Computed values

| Formula | Symmetry | System | Theory | Remark | Result |
|---|---|---|---|---|---|
| W2SeTe3 | C2/m | sheet, 1 layer | rev-vdW-DF2 | - | calculated minimum direct band gap 1.199 eV |
| VCoSb | F-43m | Ta substituting for V, 1 in 8 | vdW-DF-cx | doubtful: it includes the strain energy of another functional's geometry | ΔE_sub -0.2 eV |
| Ag2 Mo3 | C2/m | (100) slab, t_film = 13.6 Å | r2SCAN+SOC | - | D(E) averaged from about 0.2 eV below to about 0.2 eV above E_F 0.642 states/eV per atom |
| C1 N2 Ta3 | Amm2 | (010) slab, t_film = 9.2 Å | DFT-PBE | - | work function 4.5 eV |
| SiC | Cm | neutral Si vacancy (site 5 of 5), 30-atom cell, Si-rich | WC | doubtful: it includes the strain energy of another functional's geometry | E_f 2.1 eV |
| Se6 Sn1 Ti1 Zr1 | - | neutral point defect V_Se (next to 2 Ti and 1 Zr) in a sheet, supercell of 27 atoms | DFT (LDA) | - | work function 5.3 eV |
| O4 Si1 Sn1 | I41/amd | neutral point defect V_Sn, supercell of 36 atoms | DFT-PBE | - | average nearest-neighbor outward relaxation at the defect site 0.117 Å; maximum change in position of a host atom 0.159 Å |
| Al4SbPAs2 | Pm | - | WC | doubtful: it includes the strain energy of another functional's geometry | excess enthalpy over a mechanical mixture of Pmc21 Al2PAs and Pmc21 Al2SbAs 26.26 meV/atom |